Calculated properties

PBEsol run on Na3LiH12Si8O24 (P1) (remark: doubtful: the cell isn't fully relaxed) finished: conduction-band effective mass = 0.50 m₀
r2SCAN run on Ag2AlGaSe4 (Pc) finished: conduction-band effective mass = 0.14 m₀
PBEsol run on Al3In3P2As3Sb (Pmm2) finished: conduction-band effective mass = 0.08 m₀
EV93 run on Pb4SnSSe4 (I4/m) finished: conduction-band effective mass = 0.16 m₀
HSEsol run on MgAgCl3 (R-3) finished: conduction-band effective mass = 0.34 m₀
HSE06 run on wolframite-type MgMoO4 (P2/c) finished: conduction-band effective mass = 1.70 m₀
HSE03 run on CuInSTe (Cc) finished: conduction-band effective mass = 0.11 m₀
TASK run on BSe (R3m), nanosheet, thickness of 4 layers (remark: doubtful) finished: conduction-band effective mass = 0.29 m₀
PBEsol+D3 run on NaSbS2 (C2/m) finished: conduction-band effective mass = 0.23 m₀
r2SCAN run on HfMoO5 (Pm) finished: conduction-band effective mass = 1.04 m₀
LAK run on TiSiO4 (P6_3mc) finished: conduction-band effective mass = 2.99 m₀
mBJ run on Cu4ZnCdSi2S4Se4 (P1) finished: conduction-band effective mass = 0.25 m₀
PBEsol run on MgAg2GeS4 (I-4) finished: conduction-band effective mass = 0.17 m₀
r2SCAN run on Mg2HgZn2Te5 (Imm2) finished: conduction-band effective mass = 0.14 m₀
r²SCAN+D3(BJ) run on In3GaAl2Te6 (Cm) finished: conduction-band effective mass = 0.27 m₀
rVV10 run on In2PbF4 (I4/mmm) finished: conduction-band effective mass = 0.33 m₀
r2SCAN run on Cs4Au2AsP (Amm2) finished: conduction-band effective mass = 0.42 m₀
PBEsol run on Ca2SCl2 (R-3m) finished: conduction-band effective mass = 0.84 m₀
HSE06+D3 run on HfPt3S8 (C2/m) (remark: doubtful: differences from other cells or methods may come from unequal k-meshes, smearings or other settings) finished: conduction-band effective mass = 0.44 m₀
r²SCAN+D3(BJ) run on CaO4Cl2 (Ccce), nanosheet, thickness of 2 layers finished: conduction-band effective mass = 0.69 m₀
TASK run on KPb2C2O6F (P6_3/mmc), nanosheet, thickness of 2 layers finished: conduction-band effective mass = 1.08 m₀
HSE06+D3(BJ) run on ordered SnS1.6Se0.4 (C2/m), nanosheet, thickness of 2 layers (remark: doubtful) finished: conduction-band effective mass = 0.39 m₀
PBEsol run on Zn2SnGeW2O12 (P-3) finished: conduction-band effective mass = 1.18 m₀
r²SCAN+D3(BJ) run on In3GaTeSe3 (Pm) finished: conduction-band effective mass = 0.12 m₀